Computed values

OH-terminated amorphous HfO₂ (6.7 OH nm⁻²), full inhibitor layer of hexafluoroacetylacetone (enol) (bound by Hhfac + OH* → C5HO2F6* + H2O), surface cell area 1.19 nm², 2.5 molecules nm⁻² by HSE06-D3(BJ)//r2SCAN+rVV10 (remark: r2SCAN+rVV10 missed its lab check on layers' densities and losses; one patch of a glass that a learned potential made) => average energy change of the reaction per molecule -0.70 eV, reaction energy of putting back the most weakly held molecule -0.62 eV
OH-terminated amorphous SiO₂ (4.1 OH nm⁻²), full inhibitor layer of butylphosphonic acid (bound by BuPO3H2 + OH* → PC4H10O3* + H2O), surface cell area 1.45 nm², 3.4 molecules nm⁻² by rev-vdW-DF2//r2SCAN+rVV10 (remark: r2SCAN+rVV10 missed its lab check on layers' densities and losses; one patch of a glass that a learned potential made; the reference surface relaxed to a lower form; the slab has a lower form) => average energy change of the reaction per molecule -0.66 eV, reaction energy of putting back the most weakly held molecule -0.59 eV
bare tungsten(110), full inhibitor layer of pinacolborane (bound by HBpin → BC6H12O2* + ½ H2), surface cell area 1.48 nm², 2.7 molecules nm⁻² by optB88-vdW//r2SCAN+rVV10 (remark: r2SCAN+rVV10 missed its lab check on layers' densities and losses; this form may be reached only by further steps) => average energy change of the reaction per molecule -1.54 eV, reaction energy of putting back the most weakly held molecule -1.19 eV